Calculated properties

Task: estimate the hybrid DFT (HSE06) result for La on Zr's site next to Ta on Zr's site in monoclinic ZrO2 (P21/c) (charge -1, spin 1/2, about C1 symmetry, nucleus: O with 3 Zr at 2.09 to 2.36 Å, 1 Ta at 2.23 Å and 1 O at 2.39 Å, 2.23 Å from the atom with the most spin).
Answer: principal ¹⁷O hyperfine value (smallest in size) 2.61 MHz, principal ¹⁷O hyperfine value (middle in size) 4.55 MHz, principal ¹⁷O hyperfine value (largest in size) -6.28 MHz and core-polarization part of the isotropic ¹⁷O hyperfine coupling 1.05 MHz

Task: estimate the ωB97M-V/SMD//B3LYP-D4 result for the intermediate in the aqueous cleavage of the Si-Si bond of SiH2(OH)-SiH3 (a cluster model of silicon) by HF with H3O⁺ (3 further explicit waters, etchant at 1 mol/L, its parts already together, associative path; at this point: adduct).
Answer: Si-Si Wiberg bond order (bond to the leaving group) 0.98, intrinsic atomic orbital charge on the central Si 0.88 e, intrinsic atomic orbital charge on the leaving Si 0.35 e and Si-F Wiberg bond order (new bond) 0.49

Task: estimate the HSE06 on r²SCAN geometries result for an O atom (bonded to 2 Ga and 1 Zn; 2.73 Å from the defect) at an O vacancy with one H 2.3 Å away (charge -1; as H on metal; the missing O was bonded to 1 In, 2 Ga and 1 Zn; the metals nearest to the vacant site are Ga at 1.6 Å, In at 1.7 Å, Ga at 2.5 Å, Zn at 2.6 Å and In at 3.7 Å) in amorphous In-Ga-Zn oxide (In:Ga:Zn = 1:2:1) (remark: such values missed their lab check; a learned potential made the glass; metals trap two of the electrons, and in HSE06 such forms are almost never as stable as charge +1).
Answer: quadrupole coupling C_Q of ¹⁷O 5.34 MHz

Q: What does PBEsol ΔSCF on r²SCAN geometries give for Sc on Hf's site next to interstitial Li in monoclinic HfO2 (P21/c) (charge 0, atom: Li with 5 O at 1.85 to 2.09 Å, 1 Sc at 2.36 Å and 1 Hf at 2.63 Å, part of the defect) (remark: such values missed their lab check, which had only other elements)?
A: The core-level Li 1s binding-energy shift (relative to Li on Hf's site at charge -3) is 0.80 eV.

Task: estimate the r²SCAN+rVV10 result for gadolinium-doped HfO2 in the polar Pca2_1 phase, Gd on 6.25% of cation sites with compensating V_O on 1.56% of O sites ((111) film, +1% biaxial strain, Hf30Gd2O63 SQS cell, homogeneous polarization switching with polar and spacer layers interchanged) (remark: this method missed its lab check; another path to the same state is lower; real films switch at far lower fields).
Answer: intrinsic coercive field from the path's steepest slope (forward) 15.5 MV/cm and intrinsic coercive field from the path's steepest slope (backward) 13.4 MV/cm

Q: What does rev-vdW-DF2 give for the reaction Rh(C2H4)2(Cp)* → Rh(C2H4)(Cp)* + C2H4* on Rh(211) precovered with 11.2 H per nm² (slab area 1.78 × 10⁻¹⁴ cm² per cell) (remark: further bonds break past the saddle)?
A: The Rh-C distance in the transition state (breaking bond) is 2.31 Å, the magnitude of the transition state's imaginary frequency (rigid slab) is 84 cm-1, the net Bader charge on the adsorbate in the transition state is -0.13 e and the zero-point correction to the forward barrier is -0.01 eV.

Task: estimate the DFT-LDA result for an SnS-type monolayer of PbGeSSe (Ge and S above, Pb and Se below) (in a form that is relaxed from a start with the two planes slid opposite ways, and the metals close together between the chalcogens, on the polar form's lattice) (remark: not checked against measurements).
Answer: energy relative to the polar form 205.97 meV per 4-atom cell

Task: estimate the DFT (r2SCAN) result for a Zn atom (bonded to 4 O; 3.15 Å from the defect) at an O vacancy (charge +2; the missing O was bonded to 1 In and 3 Zn; nearest metals Zn at 1.9 Å, Zn at 2.4 Å, Zn at 2.4 Å, In at 2.6 Å and Zn at 3.1 Å) in amorphous mixed oxide of indium, gallium and zinc in the atomic proportions 2:1:2 (remark: such values missed their lab check; a learned potential made the glass; the sign means little, as η is near 1).
Answer: quadrupole coupling C_Q of ⁶⁷Zn -14.0 MHz and field-gradient asymmetry η 0.94